Simulation summary

Q: What does r²SCAN+rVV10 give for As1 Ga1 S4 (P21/c)?
A: The hull distance is 75 meV/atom, the cohesive energy E_c is 3.40 eV/atom and the calculated density is 3.12 g/cm^3.